First-principles data

| crystal | system | method | remark | electric quadrupole coupling constant C_Q of the O-17 nucleus [MHz] |
|---|---|---|---|---|
| amorphous InGaZnO4 of low density (5.24 g/cm³) | O atom (bonded to 2 In, 1 Ga and 1 Zn at 1.93 to 2.22 Å), defect-free, quenched sample 5 | r²SCAN with semicore states | such values missed their lab check; a learned potential made the glass | 2.90 |